First-principles data

crystal; symmetry; theory; remark; energy of mixing ΔE_mix (reference states: BiSeI and BiSeBr, both in space group Pnma) [meV atom⁻¹]
Bi4Se4I3Br; Pm; HSE06 hybrid DFT; doubtful: it includes the strain energy of another functional's geometry; 1.456